When a surface Rh atom (bonded to 9 Rh, and to C of the adsorbate; 0.1 Å above the adsorbate-free surface's top heavy atom; one of 6 alike) beside the adsorbed product of the step Co(C5H5)(CO)* → Co(C5H5)* + CO* (earlier: CoCp(CO)2 dissociates at its bond to CO) on clean (111) surface of rhodium (coverage 1.01 per nm²) is calculated with r2SCAN ΔSCF on r2SCAN+rVV10 geometries (remark: its lab check passed, but had no case like this; may be in another magnetic state; the product may have lower forms), the EB(Rh 3d5/2) (EF = 0, calibrated to one experimental line) is 306.91 eV, the EB(Rh 3d5/2) − EB(substrate Rh 3d5/2) is -0.31 eV, the initial-state Rh 3d5/2 chemical shift referenced to the substrate signal is -0.44 eV and the Rh 3d5/2 XPS shift due to final-state effects, measured from the substrate's own peak is 0.13 eV.